Computed values

Compound; Space group; Method; Result
AuInGa; P4/nmm, No. 129; r²SCAN; "single-crystal elastic constant C11 112 GPa; single-crystal elastic constant C12 59.9 GPa; single-crystal elastic constant C13 63.5 GPa; single-crystal elastic constant C33 95.1 GPa; single-crystal elastic constant C44 26.8 GPa; single-crystal elastic constant C66 17.0 GPa"
Sc6NiZn5; Cmmm, No. 65; r²SCAN; "single-crystal elastic constant C11 165 GPa; single-crystal elastic constant C12 28.7 GPa; single-crystal elastic constant C13 67.1 GPa; single-crystal elastic constant C22 169 GPa; single-crystal elastic constant C23 63.9 GPa; single-crystal elastic constant C33 129 GPa"
NbRh3; P63/mmc, No. 194; r²SCAN; "single-crystal elastic constant C11 468 GPa; single-crystal elastic constant C12 175 GPa; single-crystal elastic constant C13 165 GPa; single-crystal elastic constant C33 520 GPa; single-crystal elastic constant C44 119 GPa"
β-aluminum telluride; -; r²SCAN+rVV10; "single-crystal elastic constant C44 6.6 GPa; single-crystal elastic constant C55 5.7 GPa; single-crystal elastic constant C66 20.0 GPa; single-crystal elastic constant C15 0.0 GPa; single-crystal elastic constant C25 2.2 GPa; single-crystal elastic constant C35 -0.3 GPa"